{"compound": "BC2N", "space_group": "Pmm2", "system": "neutral B vacancy, 32-atom cell", "method": "DFT-PBEsol", "remark": "doubtful", "net spin moment of the cell [μB]": 0.396, "largest spin moment on one atom [μB]": 0.096}